| compound | symmetry | case | functional | remark | result |
|---|---|---|---|---|---|
| BiMnSbTe₄ | - | 2D sheet | r2SCAN+rVV10 | - | electron affinity 4.0 eV |
| cubic BaO₃Ti | - | at 4.5 GPa | DFT-PBE | doubtful | hole mass (harmonic mean over directions) 1.153 m_e |
| MnPtAgPb | F-43m | - | DFT-PBE | - | magnetic moment 1.1 μB/atom |
| Cs₃CuS | P6₃/mmc | - | SevenNet-l3i5 (machine-learned potential) | doubtful: it relaxed to a cell whose proportions differ from the given one's by over 8%; without LO-TO splitting | highest zone-center phonon 220 cm-1 |
| ordered LaGa₀.₅Al₀.₅O₃ | R-3 | - | DFT-HSE06 | - | calculated smallest direct gap 6.003 eV |
| Ba₂N₄ScV | P4mm | - | PET-OMAD-S (machine-learned potential) | - | formation energy -1.2 eV/atom |
| Hg3PAs | P-6m2 | on the lattice of Cd3PAs | DFT-PBEsol | - | mean distance to the nearest neighbour 2.570 Å; mean distance from the Hg site to its first shell of neighbours 2.706 Å |
| CuAu-ordered GaP₀.₅As₀.₅ | - | +1% uniaxial strain along [001] | DFT-PBEsol | - | volume 21 Å³/atom |